DFT results

Compound  Symmetry  Method  Remark  mh* (harmonic average over directions) [m0]
Hf2SrBaO6  Imm2, no. 44  MS2  doubtful  2.252
Mg2GeO4  Cmc21, no. 36  r²SCAN  -  1.765